{"compound": "Mg substituting for Si at the (131) twin boundary in C54 TiSi2", "system": "1.37 solute atoms per nm², with a the shortest axis and c the longest", "method": "DFT (PBEsol)", "remark": "not checked against measurements", "E_seg at the most stable site vs. the same site type in bulk TiSi2 (negative if bound) [eV]": -0.74}